Computed values

## orthorhombic WHfTiC3 (space group Imm2)
r2SCAN results
density of states within about 0.2 eV of the Fermi level: 0.287 states/eV per atom
Drude plasma energy (mean over directions): 5.693 eV
resistivity times mean free path, ρλ (mean over directions): 10.76 10⁻¹⁶ Ω m²

## orthorhombic NbWTa2C4 (space group Cmmm)
PBEsol results
density of states within about 0.2 eV of the Fermi level: 0.338 states/eV per atom
shear modulus (Hill average): 229.0 GPa
Young's modulus (Hill average): 564.0 GPa
Poisson's ratio (Hill average): 0.232
longitudinal speed of sound in a polycrystal: 7.036 km/s
transverse speed of sound in a polycrystal: 4.159 km/s